Computed values

HSE06 on r2SCAN geometries predicts that a Zn atom (bonded to 3 O; to 4 O without the defect; 1.84 Å from the defect) at an O vacancy with one H 3.9 Å away (charge -1; as H on metal; the missing O was bonded to 3 Ga; the metals nearest to the vacant site are Ga at 1.3 Å, Ga at 1.5 Å, Zn at 1.8 Å, Zn at 3.2 Å and Zn at 3.3 Å) in Ga-Zn-O in the amorphous phase (Ga:Zn at. ratio 1:1) (remark: such values missed their lab check; a learned potential made the glass; metals trap two of the electrons) has a C_Q (e²qQ/h) of ⁶⁷Zn of 23.1 MHz.
LAK on r2SCAN geometries gives a Zn atom (bonded to 4 O at 1.93 to 2.26 Å) in In-Zn-O in the amorphous phase (In:Zn at. ratio 1:3) (undefected host, quenched structure no. 5) (remark: such values missed their lab check; a learned potential made the glass) a C_Q (e²qQ/h) of ⁶⁷Zn of 37.0 MHz.
HSE06 on r2SCAN geometries predicts that a Zn atom (bonded to 4 O; 3.66 Å from the defect) at an O vacancy (charge +2; the missing O was bonded to 1 Ga and 3 Zn; nearest metals Zn at 2.0 Å, Zn at 2.1 Å, Zn at 2.1 Å, Ga at 2.5 Å and Zn at 3.2 Å) in amorphous In-Ga-Zn oxide (In:Ga:Zn = 1:3:6) (remark: such values missed their lab check; a learned potential made the glass) has a C_Q (e²qQ/h) of ⁶⁷Zn of 23.6 MHz.
r2SCAN meta-GGA predicts that a Zn atom (bonded to 4 O; 3.24 Å from the defect) at an O vacancy holding two H (charge 0; as two H on metals; the missing O was bonded to 1 Ga and 3 Zn; nearest metals Ga at 1.8 Å, Zn at 2.1 Å, Zn at 2.2 Å, Zn at 3.1 Å and Zn at 3.2 Å) in Ga-Zn-O in the amorphous phase (Ga:Zn at. ratio 1:2) (remark: such values missed their lab check; a learned potential made the glass; includes a lasting rearrangement of the glass) has a C_Q (e²qQ/h) of ⁶⁷Zn of 37.9 MHz and a ηQ of 0.17.